DFT results

| Compound | Symmetry | System | Theory | Remark | Result |
|---|---|---|---|---|---|
| gas-phase dissociative ionization e⁻ + GaMe3(PH3) → GaMe2(PH3)⁺ + CH3 + 2 e⁻ | - | - | r²SCAN-D4//ωB97X-D3(BJ) | not checked against measurements | thermochemical threshold energy at 0 K 8.25 eV |
| amorphous Ta2O5 with 4.7 OH/nm² | - | reaction MoCl5 → MoCl4* + Cl* at a full inhibitor layer of acetylacetone (enol) (bound by Hacac + OH* → C5H7O2* + H2O; 3.1 per nm²), surface cell area 1.27 nm², p = 10 Pa | transition-state theory on r²SCAN+rVV10 | not checked against measurements; from a constrained structure, not a true saddle; one patch of a glass that a learned potential made; other bonds change too; the slab has a lower form; with estimated vibrations | Arrhenius activation energy of the reaction from the adsorbed state (400 °C) 0.57 eV; log10 of the prefactor of the reaction from the adsorbed state in s⁻¹ (400 °C) 13.2; log10 of the rate constant of the reaction from the adsorbed state in s⁻¹ (400 °C) 9.0; log10 of the forward rate per site in s⁻¹, ignoring the reverse reaction (400 °C) 3.1 |
| GeSi3 | #115 | Cu on the Si site, ordered alloy, 2g site coordinated by 2 Si and 2 Ge, mean distance 2.38 Å | r²SCAN with HSE06 band edges | less sure for a partly filled d or f shell; this method missed its lab check | transition level above valence band (0/-1) 0.31 eV; transition level below conduction band (0/-1) 0.61 eV |
| tantalum nitride Ta4N3 | #139 | Al diffusing by the vacancy mechanism, ordered compound, not a random alloy, X_Ta–V_Ta pair (X = migrating atom) | optB86b-vdW on r²SCAN geometries | not checked against measurements | solute-vacancy binding energy (positive if they attract) 0.12 eV |
| niobium nitride NbN | #187 | Al diffusing by the vacancy mechanism, substituting for N, as a complex with a vacant N site | PBEsol on r²SCAN geometries | the same calculation in r2SCAN missed its lab check; an upper bound | activation energy of diffusion at a fixed vacancy concentration 2.62 eV |
| Ru(EtCp)2 adsorbed on chlorinated monoclinic HfO2(-111), with 2.3 terminal Cl and 6.9 bridging Cl per nm² | - | associative (non-dissociative) adsorption at 0.76 nm⁻² | r²SCAN+rVV10 | - | net Bader charge on the adsorbate 0.01 e; vacuum level shift on adsorption -0.13 eV |
| an O vacancy holding one H in amorphous In-Ga oxide (In:Ga = 1:2) | - | mean over sites | HSE06 | a learned potential made the glass; not checked against measurements | reaction energy per H of filling the vacancy from H2 gas (negative if favourable) (charge 0 when empty and +1 when filled, Fermi level at the conduction band minimum) -0.18 eV; reaction energy per H of filling the vacancy from H2 gas (negative if favourable) (charge +2 when empty and +1 when filled, Fermi level at the conduction band minimum) -0.64 eV |
| HgCl2(cr) | - | molecular crystal, space group Pnma, Z = 4 | rev-vdW-DF2 | this method missed its lab check on differences between like compounds; this functional's sublimation energies depend on the pseudopotentials | static sublimation energy (no vibrations) 77.8 kJ/mol; sublimation enthalpy at 298 K 74.1 kJ/mol; energy to separate the crystal into unrelaxed molecules 80.8 kJ/mol; energy change of a free molecule on relaxing from its shape in the crystal -3.1 kJ/mol |
| gas-phase TiF4···AlH(CH3)2 adduct formed prior to ligand exchange to TiHF3 and Al(CH3)2F | - | total electron spin 0 | ωB97X-D3(BJ) | - | Ti-F distance (bond that the reaction breaks) 2.03 Å; Ti-F Mayer bond order (bond that the reaction breaks) 0.37; Al-H distance (bond that the reaction breaks) 1.58 Å; Al-H Mayer bond order (bond that the reaction breaks) 0.96; Ti-H distance (bond that the reaction forms) 4.00 Å; Ti-H Mayer bond order (bond that the reaction forms) 0.00 |
| gas-phase ion-pair process e + CHF2CHF2 → CHF2⁺ + CHF2⁻ + e | - | parent molecule: 1,1,2,2-tetrafluoroethane | PBE0-D3(BJ)//ωB97X-D3(BJ) | not checked against measurements | thermochemical threshold energy at 0 K 12.10 eV |
| SiF2I(ads) → SiFI(ads) + F(ads) on Si-terminated PtSi(011) (axes b < a < c) | - | - | harmonic transition-state theory on RPBE//rev-vdW-DF2 | - | log10 of the forward rate constant in s⁻¹ (200 °C) 4.2; log10 of the forward rate constant in s⁻¹ (300 °C) 5.6; log10 of the forward rate constant in s⁻¹ (400 °C) 6.7; log10 of the backward rate constant in s⁻¹ (300 °C, per site at unit coverages) 4.9 |
| the gas-phase dissociative ionization e⁻ + CoCp(CO)(PH3) → CoCp(PH3) + CO⁺ + 2 e⁻ | - | - | r²SCAN-D4//ωB97X-D3(BJ) | not checked against measurements; the double hybrid and the other functionals disagree | thermochemical threshold energy at 0 K 15.83 eV |
| diamond-cubic Ge | Fd-3m | vacancy of Ge, net spin 1 μB at charge -3 and 0 μB at charge -4 | HSE06 | such values missed their lab check | relaxation energy (charge -3, from the geometry of charge -4) 0.05 eV; Huang Rhys factor (charge -3, from the geometry of charge -4) 4.7; effective phonon energy (charge -3, along the -3/-4 configuration coordinate) 10 meV; relaxation energy (charge -4, from the geometry of charge -3) 0.07 eV; Huang Rhys factor (charge -4, from the geometry of charge -3) 5.6; effective phonon energy (charge -4, along the -3/-4 configuration coordinate) 12 meV |
| 5-layer stack of WSe2 in AbA BcB CbC AcA CaC stacking | - | anion positions in capital letters, lowest atomic plane first | rev-vdW-DF2 | not checked against measurements | valence band maximum relative to the vacuum above -5.053 eV; conduction band minimum relative to the vacuum above -4.015 eV |
| transition state of the gas-phase reaction Al(CH3)3 + Si(OH)3(Si(OH)3) → Al(Si(OH)3)(CH3)2 + Si(OH)3(CH3) | - | singlet path, step 2 of 2; second reactant: a molecular model of an oxygen vacancy, which is an Si-Si bond; surface modeled: silica | ωB97X-D3(BJ) | another of the model's groups binds in the highest saddle, which may lie too low | Al-C distance (bond that the reaction breaks) 4.76 Å; Al-C Mayer bond order (bond that the reaction breaks) 0.00; Si-Si distance (bond that the reaction breaks) 2.49 Å; Si-Si Mayer bond order (bond that the reaction breaks) 0.82; Al-Si distance (bond that the reaction forms) 3.21 Å; Al-Si Mayer bond order (bond that the reaction forms) 0.04 |
| Ru cluster (n = 5) deposited on α-cristobalite SiO2(101) with 4.9 Q³ (single) silanols per nm² | - | most stable configuration found, no reaction with the surface | PBEsol | the same calculation in r2SCAN+rVV10 missed its lab check; may include a change of the surface itself; rests on an intact structure that is metastable against reacting with the surface | binding energy per atom against isolated adatoms (positive if bound) 3.11 eV; energy to detach one atom as an isolated adatom 4.40 eV; energy per atom relative to the bulk metal 3.41 eV; binding energy per atom against free atoms (positive if bound) 4.35 eV; energy to split into adsorbed clusters of 3 and 2 atoms 5.89 eV |